hexagonal Fe6GaGe (space group P-6m2, hexagonal), neutral germanium-on-iron antisite (site 2 of 2), 24-atom host supercell, chemical potentials taken from the elemental phases
functional: r²SCAN
defect formation enthalpy ΔHf: 1.01 eV

tetragonal Sc2Mn2CSi2 (space group I4/mmm, tetragonal), neutral native scandium interstitial, 35-atom host supercell, chemical potentials taken from the elemental phases
functional: r2SCAN+rVV10
remark: doubtful: it includes the strain energy of another functional's geometry
defect formation enthalpy ΔHf: 3.14 eV

Ti3HfCN3 (space group Amm2), neutral C vacancy, 32-atom cell, from the pure elements
functional: r²SCAN
defect formation enthalpy ΔHf: 1.86 eV

AlB2-type ytterbium diboride, neutral helium in an interstitial position, B-rich environment, 54 atoms per supercell
functional: PBEsol
defect formation enthalpy ΔHf: 2.62 eV

hexagonal MgCdZnO3 (space group P6_3mc, hexagonal), neutral cadmium-site vacancy, 48-atom host supercell, chemical potentials taken from the elemental phases
functional: r2SCAN+rVV10
defect formation enthalpy ΔHf: 5.20 eV

orthorhombic SrMgCu10 (space group Pmmm, orthorhombic), neutral copper-site vacancy (site 4 of 5), 24-atom host supercell, chemical potentials taken from the elemental phases
functional: r2SCAN+SOC
remark: doubtful: it includes the strain energy of another functional's geometry
defect formation enthalpy ΔHf: 0.64 eV

monoclinic Zn3AsBr2I (space group Pm, monoclinic), neutral iodine-on-bromine antisite (2-fold site), 28-atom host supercell, chemical potentials taken from the elemental phases
functional: LDA
remark: doubtful: it includes the strain energy of another functional's geometry
defect formation enthalpy ΔHf: 0.32 eV

Sc5SbTe5 (space group P-1), neutral Te vacancy (site 1 of 3), 33-atom cell, from the pure elements
functional: r²SCAN
defect formation enthalpy ΔHf: 3.81 eV

TaW3S8 (space group Imm2), neutral W vacancy (site 2 of 2), 24-atom cell, from the pure elements
functional: optB88-vdW
remark: doubtful: it includes the strain energy of another functional's geometry
defect formation enthalpy ΔHf: 4.82 eV

orthorhombic ordered Ga0.75Al0.25N (space group Fmm2, orthorhombic), neutral aluminum-on-gallium antisite (site 1 of 3), 32-atom host supercell, chemical potentials taken from the elemental phases
functional: r2SCAN+D3(BJ)
defect formation enthalpy ΔHf: -1.90 eV

cubic CaCu6O8 (space group Fm-3m, cubic), neutral copper-site vacancy, 30-atom host supercell, chemical potentials taken from the elemental phases
functional: HSE06
remark: doubtful: it includes the strain energy of another functional's geometry
defect formation enthalpy ΔHf: 2.27 eV

Ba2PdCu3Sb4 (space group P-4m2), neutral Ba vacancy, 30-atom cell, from the pure elements
functional: PBEsol
defect formation enthalpy ΔHf: 3.84 eV

monoclinic CaAg6In6 (space group C2/m, monoclinic), neutral carbon in an interstitial position, 26-atom host supercell, chemical potentials taken from the elemental phases
functional: PBEsol
defect formation enthalpy ΔHf: 3.51 eV

trigonal Sc3Pt2Sn3 (space group P31m, trigonal), neutral native scandium interstitial, 24-atom host supercell, chemical potentials taken from the elemental phases
functional: PBEsol
defect formation enthalpy ΔHf: 1.05 eV

BaCuO2 (space group P4/mmm), neutral Cu vacancy, 32-atom cell, from the pure elements
functional: LDA
remark: doubtful: it includes the strain energy of another functional's geometry
defect formation enthalpy ΔHf: 1.50 eV

rhombohedral Al6As5Sb (space group R3, rhombohedral), neutral native antimony interstitial, 48-atom host supercell, chemical potentials taken from the elemental phases
functional: HSE06
defect formation enthalpy ΔHf: 3.77 eV

Hf3TiS2Se6 (space group P3m1), neutral Hf vacancy (site 1 of 3), 48-atom cell, from the pure elements
functional: r2SCAN+D3(BJ)
defect formation enthalpy ΔHf: 7.83 eV

Ti6Rh7Al16 (space group Fm-3m), neutral Ti vacancy, 29-atom cell, from the pure elements
functional: PBEsol
defect formation enthalpy ΔHf: 2.70 eV

monoclinic Cd2ZnS2Se (space group Cm, monoclinic), neutral selenium-site vacancy (site 2 of 2), 24-atom host supercell, chemical potentials taken from the elemental phases
functional: r²SCAN
defect formation enthalpy ΔHf: 2.58 eV

tetragonal Zr2PdAu (space group P4/mmm, tetragonal), neutral gold-on-palladium antisite, 32-atom host supercell, chemical potentials taken from the elemental phases
functional: r²SCAN
defect formation enthalpy ΔHf: 0.17 eV

hexagonal AuInSn (space group P6_3mc, hexagonal), neutral tin-site vacancy, 24-atom host supercell, chemical potentials taken from the elemental phases
functional: PBEsol
defect formation enthalpy ΔHf: 1.01 eV

tetragonal SrCoSi (space group P4/nmm, tetragonal), neutral nitrogen in an interstitial position, 24-atom host supercell, chemical potentials taken from the elemental phases
functional: LDA
remark: doubtful: it includes the strain energy of another functional's geometry
defect formation enthalpy ΔHf: -1.89 eV

Sr2CdTeO6 (space group C2/m), neutral Li interstitial, 30-atom cell, from the pure elements
functional: LDA
remark: doubtful: it includes the strain energy of another functional's geometry
defect formation enthalpy ΔHf: -0.20 eV

triclinic ordered PbS0.5Se0.375Te0.125 (space group P-1, triclinic), neutral lead-site vacancy (site 2 of 4), 32-atom host supercell, chemical potentials taken from the elemental phases
functional: r²SCAN
defect formation enthalpy ΔHf: 2.41 eV

VS (space group P-6m2), neutral B interstitial, 36-atom cell, S-rich
functional: HSE06
remark: doubtful: it includes the strain energy of another functional's geometry
defect formation enthalpy ΔHf: 4.07 eV

CaH2ZnSiO5 (space group Cc), neutral H vacancy (site 2 of 2), 40-atom cell, from the pure elements
functional: HSE06
defect formation enthalpy ΔHf: 3.33 eV

tetragonal protactinium diphosphide (space group P4/nmm, tetragonal), neutral phosphorus-site vacancy (5-fold site), P-rich environment, 24 atoms per supercell
functional: LDA+SOC
remark: doubtful: it includes the strain energy of another functional's geometry
defect formation enthalpy ΔHf: 3.35 eV

tetragonal InSbTe2 (space group P4/mmm, tetragonal), neutral antimony-on-indium antisite, 32-atom host supercell, chemical potentials taken from the elemental phases
functional: LDA
remark: doubtful
defect formation enthalpy ΔHf: 0.84 eV

Sr2Pt3PdSi4 (space group P-4m2), neutral Sr-on-Pt antisite (4-fold site), 30-atom cell, from the pure elements
functional: optB88-vdW
remark: doubtful: it includes the strain energy of another functional's geometry
defect formation enthalpy ΔHf: 3.37 eV

tetragonal TaWCr2 (space group P4/mmm, tetragonal), neutral chromium-site vacancy, 32-atom host supercell, chemical potentials taken from the elemental phases
functional: r2SCAN+rVV10
defect formation enthalpy ΔHf: 2.75 eV

triclinic barium bismuth oxyborate (space group P-1, triclinic), neutral oxygen-site vacancy (site 1 of 3), 28-atom host supercell, chemical potentials taken from the elemental phases
functional: SevenNet-0 (machine-learned potential)
defect formation enthalpy ΔHf: 4.89 eV

monoclinic Hf3Zr2CN4 (space group C2/m, monoclinic), neutral carbon-on-nitrogen antisite (next to 6 Hf), 30-atom host supercell, chemical potentials taken from the elemental phases
functional: r²SCAN
remark: doubtful: it includes the strain energy of another functional's geometry
defect formation enthalpy ΔHf: 1.18 eV